First-principles data

NaAg$_2$RhF$_6$ [R$\bar{3}$] / r²SCAN shifted to the HSE06 gap / n(E ⊥ c) at 589 nm: 1.71 / refractive index n in the crystallographic c direction at λ = 589 nm: 1.69